DFT results

La4CSe3(0 1 0) surface (P2/c, #13), 8.4 Å thin film / HSE06 (remark: doubtful: it includes the strain energy of another functional's geometry) / surface energy σ 0.71 J m⁻²
CdHg4SSe4 (Imm2), (010) surface, 4.3 Å film / LDA (remark: doubtful: it includes the strain energy of another functional's geometry) / surface energy σ 0.38 J m⁻²
AlB2-type tantalum diboride(10-11) surface (P6/mmm, #191), 12.4 Å thin film / r²SCAN / surface energy σ 1.52 J m⁻²
ScPtCu(1 0 0) surface (I4mm, #107), 8.4 Å thin film / SevenNet-l3i5 (machine-learned potential) / surface energy σ 1.46 J m⁻²
PtNi8 (I4/mmm), (100) surface, 15.0 Å film / PBEsol / surface energy σ 2.57 J m⁻²
Nb3WMo2(0 1 0) surface (Cm, #8), 9.6 Å thin film / HSE06 (remark: doubtful: it includes the strain energy of another functional's geometry) / surface energy σ 3.43 J m⁻²
Ba2In(1 0 0) surface (Pnma, #62), 11.7 Å thin film / r²SCAN / surface energy σ 0.40 J m⁻²
PtIn5 (P21/m), (100) surface, 12.5 Å film / BEEF-vdW (remark: doubtful: it includes the strain energy of another functional's geometry) / surface energy σ 0.43 J m⁻²
Li2CaI4(0 1 0) surface (C2/m, #12), 11.4 Å thin film / HISS+SOC (remark: doubtful: it includes the strain energy of another functional's geometry) / surface energy σ 0.22 J m⁻²
Ba2HfOS3(0 1 0) surface (Immm, #71), 12.4 Å thin film / r²SCAN / surface energy σ 0.72 J m⁻²
MgAgCl3(10-10) surface (P-31m, #162), 11.4 Å thin film / r²SCAN / surface energy σ 0.24 J m⁻²
Au2Zn2In(1 0 0) surface (P4/mbm, #127), 7.8 Å thin film / PET-OMat-S (machine-learned potential) / surface energy σ 0.60 J m⁻²
Sc3Co2Zn(1 0 1) surface (P4/mmm, #123), 8.9 Å thin film / PBEsol / surface energy σ 2.06 J m⁻²
Mg4Ga2N(1 1 0) surface (I41/amd, #141), 4.5 Å thin film / PBEsol / surface energy σ 1.17 J m⁻²
Mo3N2 (R-3c), (10-11) surface, 6.2 Å film / PBEsol / surface energy σ 2.32 J m⁻²
Cu2HgGeS2Se2(1 1 0) surface (Fmm2, #42), 8.4 Å thin film / PBEsol / surface energy σ 0.58 J m⁻²